Calculated properties

formula & space group & case & theory & remark & result \\
\hline
Si diffusion along the Σ11 [1$\bar{1}$0] symmetric tilt boundary with a (113) boundary plane in fcc Ir & - & - & RPBE & the same calculation in r2SCAN missed its lab check & segregation energy referenced to the solute's lowest-energy site in bulk Ir (negative values favor segregation) -0.51 eV \\
an N vacancy near the interface of SiO2 on the polar faces of Al0.25Ga0.75N & - & 5.8 Å into the Al0.25Ga0.75N from interface 2, the N face, (000-1), of Al0.25Ga0.75N against SiO2, at a site bonded to 2 Al + 2 Ga & DFT-HSE06 & one site in one model & net spin moment of the cell at charge -1 0.00 μ_B; shortest Al–Ga separation across the vacancy, charge state -1 2.71 angstrom \\
bare wurtzite ZnO(10-10) & - & surface Zn atom (bonded to 3 O, and to Cl of the adsorbate; level with the adsorbate-free surface's top heavy atom) beside reacted SiMe3Cl (split into C3H9Si (on O) and Cl (on Zn)), coverage 0.75 per nm² & r2SCAN+rVV10 & other products may be lower & shortest Zn–O bond 1.89 angstrom; longest Zn–O bond length 1.99 angstrom; zinc–chlorine bond distance to the adsorbate 2.40 angstrom \\
SiH$_2$CH$_3$* on Si-terminated tetragonal WSi$_2$(112) with Cl* preadsorbed at 8.0 nm⁻² & - & cell cross-section 1.24 nm^2 & optB88-vdW//rev-vdW-DF2 & the same calculation in rev-vdW-DF2 missed its lab check on clean surfaces; the surface itself rearranges; the layer rearranges into a higher form than its reference, and a lower one may exist; the layer has a lower arrangement that the search missed; may include a further rebuilding of the surface & ΔE$_{form}$ with CH$_4$, SiH$_4$ and H$_2$ gases as the energy reference -0.04 eV \\
amorphous InGaZnO4 with 6.9 OH per nm² & - & band of the antisymmetric deformation of CH3 bonded to C (6 modes per cell) at the reacting site after the step O-H* + Si(OEt)4 → O-Si(OEt)3* + EtOH, 1.2 nm² cell & DFT-PBEsol & such values missed their lab check in r2SCAN+rVV10; one small patch, and a learned potential made the glass; the product may have lower forms & intensity-weighted mean harmonic frequency 1411 cm^-1 \\
Al(C$_2$H$_5$)$_3$ adsorbate on the IrAl(110) slab with mixed Al–Ir termination and a pre-existing F adlayer of 9.8 atoms/nm² & - & cell cross-section 1.02 nm^2 & rev-vdW-DF2 & the surface itself rearranges; an adsorbed state may be short-lived; it may split as it lands; the layer has a lower arrangement that the search missed; the search may have missed a lower arrangement of the layer; may include a further rebuilding of the surface & minimum adsorbate–surface Al–Ir distance 2.58 angstrom; shortest adsorbate-surface Al-Al bond length 2.74 angstrom; minimum adsorbate–surface C–Ir distance 2.27 angstrom; maximum Al–C bond distance in the adsorbate 2.38 angstrom; longest carbon-carbon bond length in the adsorbate 1.54 angstrom \\
adsorbed methanol on the bare (111) surface of gold & - & 0.86 intact molecules per nm² & r2SCAN+rVV10 & the real surface's reconstruction is left out & net Bader charge of the adsorbate 0.04 e; adsorbate-induced work function change -0.49 eV \\
Ge(111), with one H on each top Ge atom & - & ordered monolayer of the alkene C12H7F17 (Ge-H* + R-CH=CH2 → Ge-CH2CH2R*, R = 1H,1H,2H,2H-perfluorodecyl), 2.41 molecules per nm², 1 per cell & optB88-vdW on rev-vdW-DF2 geometries & this kind of calculation missed its lab check; such changes were mostly too negative & work function shift ΔΦ on coating (vacuum-level step, excluding band bending) -0.07 eV \\
H-covered 4H-SiC(0001) face (H:Si = 1:1 in the top layer) after 3.1 H per nm² are replaced by Cl & - & removal of one surface atom as SiCl(g), 0.98 nm^2 surface supercell & rev-vdW-DF2//r2SCAN+rVV10 & not checked against measurements; an upper bound; on the hexagonally stacked one of this polytype's two terraces & minimum removal energy over the sites sampled, any ligands coming from the surface 9.23 eV \\
InGaZnO$_4$:Y (R3m, 11.1% substitution on the In site, [Y] = 1.4×10²¹ cm⁻³) & - & host crystal with unmixed Ga and Zn layers at its undoped r2SCAN lattice constants, regularly spaced neutral dopants, without spin-orbit effects & DFT-r2SCAN & the same calculation in HSE06 missed its lab check & computed doped-minus-undoped band gap difference using the host-like band edges 0.147 eV \\
SiO$_2$/Si$_{0.75}$Ge$_{0.25}$(110) stack with the Si$_{0.75}$Ge$_{0.25}$ coherently strained to silicon & - & Si atom (bonded to 3 O at 1.62 to 1.63 Å and 1 Si at 2.55 Å; 1.3 Å from the defect's centre; 5.3 Å into the amorphous SiO2 from the other interface) at an O vacancy (charge 0; 5.5 Å into the amorphous SiO2 from the interface) in a stack & r2SCAN ΔSCF on HSE06 geometries & atoms' shifts narrowly missed their lab check; one small model of the interface; the frozen core made Si's shifts 12% too large in test molecules; includes this model's interface dipole & Si 2p core-level shift (CLS) from the mean binding energy inside the Si$_{0.75}$Ge$_{0.25}$ in the absence of the defect 3.57 eV \\
MgO(100) (clean surface) & - & F atom (in F5W; bonded to W, and to Mg of the surface; one of 3 alike) of the adsorbed product of the step WF6 → WF5* + F*, adsorbate coverage of 0.71 per nm² & r2SCAN ΔSCF on r2SCAN+rVV10 geometries & not checked against measurements; the product may have lower forms & chemical shift ΔE$_b$ of the fluorine 1s binding energy relative to fluorine bonded to tungsten in WF$_6$ vapour -3.98 eV; F 1s binding-energy shift excluding final-state relaxation, relative to F bound to W in gaseous WF$_6$ -3.20 eV; final-state contribution to the F 1s core-level shift relative to F bonded to W in gas-phase WF$_6$ -0.78 eV \\
amorphous In-Ga-Zn oxide (In:Ga:Zn = 4:2:3) & - & O atom (of a hydroxyl; neighbours Zn at 2.10 Å (which has 4 O), In at 2.16 Å (6 O), In at 2.25 Å (6 O); H at 0.989 Å; 0.99 Å from the defect) at interstitial H (charge +1; as a hydroxyl; nearest metals Zn at 2.4 Å, Zn at 2.5 Å, Ga at 2.6 Å, In at 2.7 Å and In at 2.8 Å) & LAK with a full core hole on r2SCAN geometries & such values missed their lab check; a learned potential made the glass & E$_{onset}$(with defect) − E$_{onset}$(without defect) for the same atom's O K-edge absorption 1.81 eV; E$_{centroid}$(with defect) − E$_{centroid}$(without defect) for the same atom's O K-edge absorption 1.23 eV \\
reaction Hf(N(CH3)2)CpN* → Hf(N(CH3)2)(Cp)* + N* on Hf/N-terminated HfN(100) & - & - & r2SCAN+rVV10//rev-vdW-DF2 & this method puts whole depositions too far uphill & reaction energy with each species adsorbed separately 2.23 eV \\
GaAl7N8 & Cm & Bi on Al's site, an ordered alloy, on the 4b site with 4 N neighbours at a mean 1.89 Å & DD-RSH-CAM & - & minimum Bi–N interatomic distance in charge state -1 2.23 angstrom; off-centre displacement of the Bi atom at charge -1 0.29 angstrom; minimum Bi–N interatomic distance in charge state -2 2.26 angstrom; off-centre displacement of the Bi atom at charge -2 0.40 angstrom \\
amorphous Al2O3 on amorphous InGa3Zn2O8 & - & O atom (bonded to 1 Ga at 1.74 Å and 1 Zn at 1.81 Å with an angle of 123°; 4.0 Å from the defect's centre; 0.8 Å into the amorphous InGa3Zn2O8 from the interface) at N on O's site with added H (charge +6; 1.6 Å into the amorphous InGa3Zn2O8 from the interface) in a stack & PBEsol ΔSCF on HSE06 geometries & atoms' shifts narrowly missed their lab check; one small model of the interface; includes a wider rearrangement of the stack; an unsure alignment & O 1s CLS vs. mean BE inside defect-free a-InGa$_3$Zn$_2$O$_8$ -0.08 eV; O 1s core-level shift in the initial-state approximation, relative to the average for atoms inside the amorphous InGa$_3$Zn$_2$O$_8$ in the absence of the defect -0.25 eV; final-state term in ΔE$_B$(O 1s), taking the interior mean of the defect-free amorphous InGa$_3$Zn$_2$O$_8$ as zero 0.17 eV \\